Compound  Case  Theory  Remark  Result
reaction MoOCl₄* + SiH₃* → MoOCl₃* + SiH₃Cl* on the Si-terminated Mo₃Si(110) surface  -  harmonic transition-state theory on RPBE//rev-vdW-DF2  further bonds break past the saddle  log10 of the site-normalized forward rate constant in s⁻¹ at unit coverages, 200 °C 6.2; log10 of the site-normalized forward rate constant in s⁻¹ at unit coverages, 300 °C 7.4; log10 of the site-normalized forward rate constant in s⁻¹ at unit coverages, 400 °C 8.3; base-10 logarithm of the per-site reverse rate constant in s⁻¹ at 300 °C and unit coverages 4.0
reaction of HF with GeHF₂–SiH₃ (model compound for SiGe) that cleaves the Ge–Si linkage in aqueous solution  3 additional explicit water molecules, 1 M etchant, associative pathway, not the lowest path found  PBE0-D3(BJ)/SMD//B3LYP-D4  this method missed its lab check; ωB97M-V's barriers for Ge and SiGe are far above those from measured etch rates  Gibbs free energy barrier at 25 °C (largest rise from the reactants or any preceding minimum) 182.9 kJ/mol
amorphous InGaZnO_x (In/Ga/Zn molar ratio 1/3/2)  O atom (bonded to 1 In and 2 Ga; 3.33 Å from the defect) at interstitial H (charge -1; as H on metal; nearest metals In at 1.8 Å, Ga at 2.7 Å, Ga at 2.7 Å, Zn at 2.8 Å and Zn at 2.9 Å)  r2SCAN  not checked against measurements; a learned potential made the glass; usually not the lowest form at this charge; without the cell's charged background, about 0.2 eV higher per unit of positive charge; with the core hole its sign may differ  O 1s binding energy shift in the initial-state approximation, relative to the O mean in the pristine film 0.26 eV; O 1s binding energy shift in the initial-state approximation, relative to the same atom without the defect 0.02 eV
sixth transition state in the aqueous cleavage of the Si-N bond of Si(NH2)3-NHSiH3 (a cluster model of silicon nitride) by acid hydrolysis with H3O⁺  3 further explicit waters, etchant at 1 mol/L, associative path; at this point: H transfer  ωB97M-V/SMD//B3LYP-D4  -  Wiberg bond order between the central Si and the leaving N 0.42; central Si atomic charge (IAO) 1.74 e; net atomic charge of the leaving N from IAO population analysis -0.92 e
isolated slab with 8 metal-atom layers built from bulk ferroelectric Pca21 ZrO₂ in the (101) orientation  polarization along c, 1 F⁻ adsorbed on the positive surface and 1 H⁺ on the negative surface per 37 Å² cell  r2SCAN+rVV10  not checked against measurements  mean bond distance from F to its 2 nearest-neighbor cations at the surface the polarization points toward 2.25 angstrom; average Bader charge of 2-fold coordinated F on the positive polar surface -0.78 e; mean bond distance from O to its 2 nearest-neighbor cations at the surface the polarization points toward 2.03 angstrom; average Bader charge of 2-fold coordinated O on the positive polar surface -1.27 e; mean bond distance from O to its 3 nearest-neighbor cations at the surface the polarization points toward 2.17 angstrom; average Bader charge of 3-fold coordinated O on the positive polar surface -1.32 e
GaAs  missing As atom (VAs), net magnetization 0 μB (q = +1), 1 μB (q = 0)  DD-r2SCAN  one charge is never the lowest (negative U); such barriers missed their lab check, and real ones can be far lower  ΔE_b for electron capture, q = +1 (classical, from potential energy curves along the configuration coordinate) 0.00 eV; Marcus barrier height for electron trapping at the defect with charge +1 0.00 eV; height of the crossing point above the initial-state minimum in the configuration coordinate diagram, hole capture at q = 0 0.54 eV; hole capture barrier from Marcus theory (initial charge state 0) 0.11 eV
aqueous conversion of [Y(OH)(H2O)7]²⁺ (dodecahedral, singlet) to [Y(OH)(H2O)6]²⁺ (pentagonal bipyramidal, singlet)  water gained or lost referenced to the liquid  PBE0-D3(BJ)/SMD//B3LYP-D4 with no outer waters  not checked against measurements  change in standard Gibbs free energy at 25 °C 0.2 kJ/mol
glassy InGaZnO₄  O atom (bonded to 1 In, 1 Ga and 1 Zn; 3.37 Å from the defect) at an O vacancy holding two H (charge 0; as two H on metals; the missing O was bonded to 2 In and 1 Ga; nearest metals In at 2.0 Å, Ga at 2.0 Å, In at 2.9 Å, Ga at 3.6 Å and Ga at 3.9 Å)  r2SCAN  not checked against measurements; a learned potential made the glass; includes a lasting rearrangement of the glass; with the core hole its sign may differ  O 1s binding energy shift in the initial-state approximation, relative to the O mean in the pristine film 0.13 eV; O 1s binding energy shift in the initial-state approximation, relative to the same atom without the defect 0.37 eV